Calculated properties

formula	symmetry	method	single-crystal elastic constant C44 [GPa]	polycrystalline Poisson's ratio ν (Hill average)	isotropic aggregate V<sub>P</sub> [km/s]	aggregate shear-wave velocity V<sub>S</sub> [km/s]	Debye temperature (elastic) [K]
Hf<sub>3</sub>N	P6<sub>3</sub>22, no. 182	PET-MAD-S 1.6 (machine-learned potential)	95.87	0.242	4.471	2.607	334.3
Mn<sub>2</sub>Cr<sub>3</sub>AlSe<sub>8</sub>	R-3m, no. 166	MACE-MPA-0 (machine-learned potential)	22.76	0.336	4.486	2.230	266.6